First-principles data

## BaSrCa2Ag4 (space group #166)
DFT (r2SCAN) results
λ at the reflectance dip: 640 nm
R_min at the reflectivity dip: 37 %

## Pa2NiC2 (space group #139)
DFT (r2SCAN) results
interband part of Im ε(ω) at a photon energy of 3 eV: 23
interband part of Im ε(ω) at a photon energy of 5 eV: 8.1

## KAgSbBr5 (space group #15)
r²SCAN+rVV10 results
computed band gap: 2.18 eV

## Ca4YSe5 (space group #139)
r²SCAN+rVV10 results
bulk modulus B0: 60 GPa

## SrCaCuGe3 (space group Fmmm)
DFT (r2SCAN) results
C_abs/V of a small sphere in water (400–700 nm): 11 μm²/μm³
C_abs/V of a small sphere in water (700–1350 nm): 5.7 μm²/μm³

## C5H11NO5 (space group Cc)
r²SCAN+rVV10 results
electron DOS mass mde: 9.6 m₀
CB effective density of states at 300 K: 7.5e+20 cm^-3
energy of the next conduction band above the lowest one: 0.03 eV
valence-band hole effective mass: 8.3 m₀
m*_DOS,h: 15 m₀
effective density of states at the valence band edge at 300 K: 1.4e+21 cm^-3

## LaZrGa3 (space group #63)
DFT (r2SCAN) results
number of electrons in occupied 4s states per Ga atom: 1.0
band center ε_4s − EF of occupied Ga states: -6.63 eV
number of electrons in occupied 4p states per Ga atom: 2.3
band center ε_4p − EF of occupied Ga states: -2.40 eV

## IrTeSe (space group #156)
r²SCAN+rVV10 results
V/N: 22.0 Å³ per atom

## BaAgSn3 (space group I4mm)
DFT (r2SCAN) results
colour parameter L*: 80
color coordinate a*: 1
b* value: 1
chroma (C*ab): 1

## K3YPu2Te6 (space group #12)
r²SCAN+rVV10 results
E_hull: 0.0 meV/atom
atomisation energy per atom: 3.99 eV atom⁻¹
ρ_calc: 5.61 g/cm³

## Na3CeNp2N6 (space group #12)
DFT (r2SCAN) results
computed energy gap including spin-orbit interaction: 0.00 eV

## Ca8Zn2Al (space group #71)
DFT (r2SCAN) results
unscreened Drude plasma energy: 2.86 eV
minimum Drude plasma frequency over polarization directions: 1.76 eV
first (lowest) plasmon energy: 10.16 eV
plasmonic quality factor −ε1/ε2 at 633 nm: 1.0
solar absorptance at zero transmittance: 37 %
daylight transmission at 10 nm thickness: 47 %

## Bi6WO12 (space group #148)
r²SCAN shifted to the HSE06 gap results
absorption threshold for vertical transitions at α = 1 μm⁻¹: 3.72 eV
computed onset–gap separation (E_onset − E_gap): 0.31 eV
absorption threshold for vertical transitions at α = 10 μm⁻¹: 3.91 eV
α_direct at λ = 589 nm: 0.00 per μm
ideal solar cell efficiency η (thickness L = 0.5 μm, direct absorption): 0.5 %

## K4CaZn3F12 (space group Im-3m)
DFT (r2SCAN) results
electric field gradient asymmetry η at the zinc nucleus: 0.00
Zn quadrupolar coupling magnitude: 9.65 MHz
highest-frequency Zn NQR line: 2.90 MHz

## CuMn3Cl8 (space group #12)
hybrid DFT (HSE06) results
computed band gap: 1.70 eV

## RhPt3Ga2 (space group #26)
DFT (r2SCAN) results
V/N: 14.6 Å³ per atom